First-principles data

* elementary step CH₂NH₂* + * → CH₂* + NH₂* on Ru(101̄5): optB88-vdW//rev-vdW-DF2 (remark: the same calculation in rev-vdW-DF2 missed its lab check) activation barrier from the adsorbed reactant 1.08 eV
* S substituting for one Si atom at a depth of 4.2 Å in Si-terminated RhSi(011) (MnP structure), b < a < c setting: rev-vdW-DF2 (remark: this method missed its lab check on pure metals; run without spin, though it may be magnetic) substitution energy (S taken from gaseous H2S minus H2, Si returned to solid Si) 1.05 eV
* La₂PBr₂ [P3̄m1, #164], structure optimized with r2SCAN: HSE06 + Boltzmann transport with a constant mean free path (remark: the same calculation in r2SCAN missed its lab check; without dispersion, so weakly bound layers or chains may lie too far apart; so anisotropic that a polycrystal's value can lie far from the mean; numerically unsure, as it hardly conducts in one direction) apparent carrier density from the size of the mean Hall coefficient at 295 K 1.04 ×10²² cm⁻³
* H-covered GaP(001)-2×2, reaction Al(CH3)3(g) + H* → Al(CH3)2* + CH4(g) (exchange with a surface group; the molecule's C atom bonds to the surface group's H atom, and the rest of the molecule stays on the surface) at a surface P atom, one H on each dimer, 1.18 nm² cell: RPBE//r²SCAN+rVV10 (remark: not checked against measurements) adsorption energy before reaction (negative if bound) -0.08 eV, reaction energy (from the separated reactants to the separated products) -0.55 eV, reaction energy (from the separated reactants to the adsorbed products, before desorption) -0.38 eV, desorption energy of the gaseous product -0.17 eV